Computed values

crystal & space group & functional & cell volume per atom [Å^3/atom] \\
\hline
C11H15AgCl2N2O2 & P1, No. 1 & MACE-MPA-0+D3(BJ) (machine-learned potential) & 11 \\